Calculated properties

With r2SCAN, we obtain for the (110) surface of Ag2CdGeS4 (space group Pmn21) (ending in Cd over S) a tensile surface stress averaged over directions of -0.2 N/m.
Calculations on Si_i in moganite (silicon dioxide) (space group C2/c) (in the growth that favours it most) with r2SCAN with HSE06 band edges (remark: further charges may be stable) yield a formation energy with Fermi level at valence band top (charge +4) of -5.25 eV, a formation energy with Fermi level at valence band top (charge +3) of -3.75 eV, a formation energy with Fermi level at valence band top (charge +2) of -2.44 eV, a formation energy with Fermi level at valence band top (charge +1) of 1.74 eV, a formation energy with Fermi level at valence band top (charge 0) of 5.71 eV and a formation energy with Fermi level at valence band top (charge -1) of 11.10 eV.
With r2SCAN, we obtain for the (101) Zr2Sb surface (space group I4/mmm) (top layer a half layer of Zr, then Zr and Sb) a work function of 3.2 eV.
Calculations on the (001) C14H14CoN2O8 surface (space group P-1) (top layer a half layer of O, then H, from the bulk band edges) with HSE06 yield an electron affinity of 5.1 eV.
With HSE06, we obtain for the O_N–O_N complex in β-silicon nitride (space group P63/m) a metastable transition level above valence band (+2/+1) of 3.80 eV, a metastable transition level below conduction band (+2/+1) of 1.97 eV, a metastable transition level above valence band (+1/0) of 2.31 eV, a metastable transition level below conduction band (+1/0) of 3.46 eV, a metastable transition level above valence band (0/-1) of 4.55 eV and a metastable transition level below conduction band (0/-1) of 1.23 eV.
Calculations on SrAgTeF (space group P4/nmm) with r2SCAN yield a volume of 23 Å³/atom.
With r2SCAN with HSE06 band edges, we obtain for V_O in ferroelectric lithium tantalate (space group R3c) (remark: further charges may be stable) a zero phonon line (hole capture at charge +1) of 4.23 eV, a relaxation energy (hole capture at charge +1) of 1.21 eV, a mean phonon energy (hole capture at charge +1) of 58 meV, a lower bound on the Huang Rhys factor (hole capture at charge +1) of 20.8, a classical barrier to nonradiative capture (hole capture at charge +1) of 1.87 eV and an emission peak if radiative (hole capture at charge +1) of 3.02 eV.
Calculations on Li_Ca in Ca8AsP3I4 (space group R-3m) (site 18h at 0.16 0.84 0.6) with r2SCAN+rVV10 with HSE06 band edges (remark: further charges may be stable) yield a unpaired electrons (charge 0) of 1 and a unpaired electrons (charge -1) of 0.00.
With r2SCAN+rVV10, we obtain for the (001) SrSbAs surface (space group P21/m) (top layer Sr, then As) a work function of 2.2 eV.
With r2SCAN+rVV10, we obtain for Pd4Te3Br4 (space group P-1) a layer electron affinity of 5.34 eV, a layer thickness between outermost nuclei of 7.23 Å, a layer spacing in the crystal of 6.86 Å and a shortest contact between layers of 3.27 Å.
With DD-RSH-CAM, we obtain for V_S in Cd2ZnSe2S (space group Cmc21) (remark: further charges may be stable) a transition level above valence band (+2/0) of 1.33 eV and a transition level below conduction band (+2/0) of 1.25 eV.
With r2SCAN with HSE06 band edges, we obtain for P_Si in magnesium silicon phosphide (MgSiP2) (space group Pna21) (in the growth that favours it most) (remark: further charges may be stable) a formation energy with Fermi level in mid gap of 1.03 eV.
Calculations on Ga_Sb in tetragonal double perovskite Sr2GaSbO6 with r2SCAN with HSE06 band edges yield a zero phonon line (electron capture at charge -1) of 1.91 eV, a relaxation energy (electron capture at charge -1) of 1.02 eV, a mean phonon energy (electron capture at charge -1) of 50 meV, a lower bound on the Huang Rhys factor (electron capture at charge -1) of 20.3, a classical barrier to nonradiative capture (electron capture at charge -1) of 0.20 eV and an emission peak if radiative (electron capture at charge -1) of 0.89 eV.
With r2SCAN+rVV10 with HSE06 band edges, we obtain for Tm on W's site in 2H-WS2 (space group P63/mmc) (remark: further charges may be stable) a zero phonon line (electron capture at charge 0) of 1.44 eV, a relaxation energy (electron capture at charge 0) of 0.01 eV, an emission peak if radiative (electron capture at charge 0) of 1.43 eV and an emission width at 300 K (electron capture at charge 0) of 0.07 eV.
Calculations on the (101) SnBrCl surface (space group Pnma) (top layer 2 Br, then Sn) with r2SCAN+rVV10 yield an outer atoms move out from slab middle (Br) of 0.07 Å.
Calculations on F_O in orthorhombic perovskite YGaO3 (site 8d at 0.2 0.55 0.7, in the growth that favours it most) with r2SCAN with HSE06 band edges yield a formation energy with Fermi level at valence band top (charge +1) of -2.81 eV and a formation energy with Fermi level at valence band top (charge -1) of 8.59 eV.
With r2SCAN, we obtain for the (001) Y11Sn10 surface (space group I4/mmm) (top layer 4 Y, then Sn) a work function of 3.1 eV.
Calculations on F_Se in cristobalite-like germanium diselenide (space group I-42d) with r2SCAN+rVV10 with HSE06 band edges yield a unpaired electrons (charge +1) of 0.00, a unpaired electrons (charge 0) of 1 and a unpaired electrons (charge -1) of 0.00.
Calculations on the (110) surface of Rb3Ta(O2)4 (space group I-42m) (ending in half a plane of Rb over O, from the bulk band edges) with HSE06 yield an ionization potential of 5.0 eV.
With r2SCAN, we obtain for the (10-1) Ni3Sn(PO4)4 surface (space group Pm) (top layer a half layer of O, then 2 O and O, from the bulk band edges) an ionization potential of 6.8 eV.
Calculations on the (10-11) Ba2MgB6O12 surface (space group R-3) (top layer O, then O and 2 B) with r2SCAN yield a surface energy of 0.6 J/m2.
Calculations on the Bi_Cu + Cu_Bi antisite pair in Zr6CuBi2 (space group P-62m) (charge: 0) with r2SCAN yield an energy to exchange two nearby atoms of 1.55 eV.
Calculations on the Hf_Zr–Hf_Zr complex in monoclinic zirconium oxide with HSE06 yield a binding energy (positive if they attract) (Fermi level at the host's own trapped hole's level) of 0.00 eV, a binding energy (positive if they attract) (Fermi level at mid-gap) of 0.00 eV, a binding energy (positive if they attract) (Fermi level at the conduction band's bottom) of 0.00 eV and a binding energy (positive if they attract) (between neutral defects) of 0.00 eV.
Calculations on Sr2IrCu (space group R3m) with r2SCAN+rVV10 yield a computed band gap with spin-orbit coupling of 0.00 eV.